* rock-salt hafnium(IV) carbide(001) surface, 11.5 Å thick layer: GGA-PBEsol E_surf 1.98 J/m2 [measured: HfC (phase not stated): mean surface energy 2.13 J/m² (1723 K, multiphase equilibrium)]
* trigonal lanthanum lutetium oxide(11-20) surface [P3m1], 3.8 Å thick layer: GGA-PBE E_surf 0.86 J/m2
* tetragonal iron hemiboride(101) surface [I4/mcm], 8.0 Å thick layer: GGA-PBE (remark: doubtful: it includes the strain energy of another functional's geometry) E_surf 2.64 J/m2
* orthorhombic CoSiTi(100) surface [Pnma], 12.2 Å thick layer: LDA (remark: doubtful: it includes the strain energy of another functional's geometry) E_surf 2.99 J/m2
* B6P [R-3m], (10-11) surface, 9.5 Å film: PBE+D3(BJ) (remark: doubtful: it includes the strain energy of another functional's geometry) E_surf 3.68 J/m2
* tetragonal PbSe2Sn(100) surface [P4/nmm], 6.5 Å thick layer: r²SCAN (remark: doubtful: it includes the strain energy of another functional's geometry) E_surf 0.41 J/m2
* thortveitite-type magnesium diarsenate(110) surface [C2/m], 5.1 Å thick layer: GGA-PBEsol E_surf 0.67 J/m2
* W2Mo [P-3m1], (10-10) surface, 7.7 Å film: PET-OMAD-S (machine-learned potential) E_surf 3.67 J/m2
* half-Heusler AsLiMg(110) surface, 11.0 Å thick layer: PET-OMat-S (machine-learned potential) E_surf 0.65 J/m2
* rock-salt lanthanum monosulphide(001) surface [Fm-3m], 11.6 Å thick layer: GGA-PBE (remark: doubtful: it includes the strain energy of another functional's geometry) E_surf 0.56 J/m2
* cubic boron monophosphide(110) surface, 9.6 Å thick layer: LAK (remark: doubtful: it includes the strain energy of another functional's geometry) E_surf 2.10 J/m2
* calcium dicarbide-I(110) surface, 13.5 Å thick layer: GGA-PBEsol E_surf 0.43 J/m2
* orthorhombic GeSiTi(110) surface [F222], 8.5 Å thick layer: GGA-PBE E_surf 1.84 J/m2
* tetragonal Cu2LaSn2(100) surface [P4/nmm], 6.7 Å thick layer: PET-OMat-S (machine-learned potential) E_surf 0.91 J/m2
* trigonal FeNiPt(11-20) surface [P3m1], 5.3 Å thick layer: GGA-PBEsol E_surf 2.34 J/m2
* wolfram(111) surface, 6.4 Å thick layer: GGA-PBE (remark: doubtful: it includes the strain energy of another functional's geometry) E_surf 3.68 J/m2 [measured: W (bcc, Im-3m): mean surface energy 2.8 J/m²]